Simulation summary

Q: What does r2SCAN give for CrPt2 (space group Immm) (remark: not the ground state; doubtful)?
A: The density is 17.55 g/cm³, the mean distance to the nearest neighbour is 2.644 Å, the lattice constant a is 2.693 Å, the lattice constant b is 3.788 Å, the lattice constant c is 8.200 Å and the mean distance from the Cr site to its 12 nearest neighbours is 2.693 Å.

Task: estimate the r2SCAN result for NbIr (space group P2/m).
Answer: mean distance from the Ir site to its 12 nearest neighbours 2.824 Å

Task: estimate the HSE06 result for CaHgGe (space group P63/mmc).
Answer: density of states within about 0.2 eV of the Fermi level 0.085 states/eV per atom

Task: estimate the SevenNet-0 (machine-learned potential) result for SrLaVO4 (space group Fmm2).
Answer: energy relative to the Cmmm structure -7.25 meV/atom

Task: estimate the r2SCAN result for CoRu2Ni2 (space group I4mm).
Answer: density of states within about 0.2 eV of the Fermi level 1.188 states/eV per atom, spin polarisation near the Fermi level -21.99 % and largest spin moment on one atom 1.778 μB

Task: estimate the r2SCAN result for Ti4RuCo4Ni (space group P4/mmm) ((001) plane strained biaxially by +1.5%).
Answer: density of states within about 0.2 eV of the Fermi level 0.873 states/eV per atom, energy relative to the unstrained cell 6.485 meV/atom and mean in-plane stress, positive in tension 6.012 GPa

Q: What does HSE06 give for Rb2MgCdF6 (space group Fm-3m)?
A: The mean electron effective mass is 0.53 electron masses.

Task: estimate the HSE06 result for Au2HgSnSSe3 (space group Cm).
Answer: calculated smallest direct gap 0.236 eV

Task: estimate the SCAN+rVV10 result for V6MoFe (space group Cmmm).
Answer: calculated band gap 0.00 eV

Task: estimate the HSE12 result for BaAgCuAs2 (space group P4/nmm).
Answer: density of states within about 0.2 eV of the Fermi level 0.297 states/eV per atom

Task: estimate the LDA result for A15 Cr3Ru (space group Pm-3n) (remark: doubtful: it includes the strain energy of another functional's geometry).
Answer: formation energy 0.10 eV per atom

Task: estimate the HSE06+D3 result for C8H10N2O6 (space group P1) (under 4.5 GPa pressure).
Answer: calculated smallest direct gap 3.743 eV

Task: estimate the r2SCAN+D3(BJ) result for PICl6 (space group P-42_1m) (under 4 GPa pressure).
Answer: median energy of the optical transitions 8.084 eV

Task: estimate the PBEsol+DMFT result for Mo2SnS6 (space group P-3m1) (in the unit cell of Zr2SnS6).
Answer: largest lasting moment of a d shell in the paramagnet 1.254 μB, largest instantaneous moment of a d shell 2.164 μB and mass enhancement of the quasiparticles 2.254

Q: What does r2SCAN give for Ba2MoAgO6 (space group C2/m)?
A: The density of states within about 0.2 eV of the Fermi level is 0.323 states/eV per atom.

Q: What does r2SCAN give for Mo3Si4C7 (space group R3m) (under 10 GPa pressure)?
A: The volume is 10.9 Å³ per atom.